## TiHfMoC3 (Imm2)
mBEEF results
electronic density of states near the Fermi level (within about 0.2 eV): 0.313 states/eV per atom

## platinum monogermanide (PtGe) (#156)
HSE06 results
electronic density of states near the Fermi level (within about 0.2 eV): 0.444 states/eV per atom

## BaCuGe3 (I4mm)
HSE06 results
electronic density of states near the Fermi level (within about 0.2 eV): 0.169 states/eV per atom

## TaTiBa₂O₆ (#123)
SCAN+rVV10 results
electronic density of states near the Fermi level (within about 0.2 eV): 0.226 states/eV per atom

## TiHfNS (#164)
r2SCAN results
electronic density of states near the Fermi level (within about 0.2 eV): 0.390 states/eV per atom

## HfNi5 (F-43m)
HSE06 results
remark: doubtful: the cells may be in different spin or electronic states, so their differences needn't come from the stated change
electronic density of states near the Fermi level (within about 0.2 eV): 0.208 states/eV per atom

## CuAu₃ (#139)
r2SCAN+SOC results
electronic density of states near the Fermi level (within about 0.2 eV): 0.270 states/eV per atom
⟨vF⟩: 11.32 10⁵ m/s

## SrLaAg2As2 (P-3m1), on the lattice of SrLaAg2Sb2
PBEsol results
electronic density of states near the Fermi level (within about 0.2 eV): 0.440 states/eV per atom

## T′-lanthanum cuprate
vdW-DF3-opt1 results
electronic density of states near the Fermi level (within about 0.2 eV): 0.131 states/eV per atom

## ZnAuLu₂ (#6)
PBEsol results
electronic density of states near the Fermi level (within about 0.2 eV): 0.559 states/eV per atom
⟨vF⟩: 3.557 10⁵ m/s
Drude ħω_p (rms average over x, y and z): 3.402 eV
orientation-averaged ρλ product: 18.84 10⁻¹⁶ Ω m²

## TiCu2Sn (I4/mmm)
HSE06 results
electronic density of states near the Fermi level (within about 0.2 eV): 0.496 states/eV per atom
⟨vF⟩: 4.862 10⁵ m/s

## SnTi₂N (#194)
r2SCAN+SOC results
electronic density of states near the Fermi level (within about 0.2 eV): 0.718 states/eV per atom